Computed values

SevenNet-0 (machine-learned potential) predicts that LaY2ScO6 (Cm) has a volume of 14 Å^3/atom. DFT (PBEsol) predicts that SrLaAsS (R3m) has a volume of 28 Å^3/atom. hybrid DFT (HSE06) gives KLiMgO2 (C2/m) a volume of 13 Å^3/atom. DFT (PBEsol) gives RuRh2Co2Al5 (Cm) a volume of 12 Å^3/atom. LC-ωPBE gives Fr4Zn2Cd2SbAs3 (Imm2) a volume of 34 Å^3/atom. DFT (r2SCAN) predicts that Sc4BiTe3 (Pmm2) has a volume of 26 Å^3/atom. DFT (r2SCAN) gives Hf2TiVO8 (Imm2) a volume of 11 Å^3/atom. DFT (r2SCAN) predicts that GaTaO4 (Pnc2) has a volume of 11 Å^3/atom. revM06 gives SrGeH6 (R-3m) a volume of 11 Å^3/atom. DFT (PBEsol) predicts that Cu8Ti3 (C2/m) has a volume of 13 Å^3/atom. DFT (r2SCAN) predicts that Ni9Pb2Ge (P-3m1) has a volume of 13 Å^3/atom. DFT (PBEsol) predicts that RaPo3 (P4/mbm) has a volume of 38 Å^3/atom.